Simulation summary

Within PBE+D3(BJ), WSTe (No. 186) (P3m1 order with 40% unlike pairs) is found to have a total energy minus that of the P$\bar{3}$m1 configuration in which 10% of pairs are unlike of -19.79 meV per atom.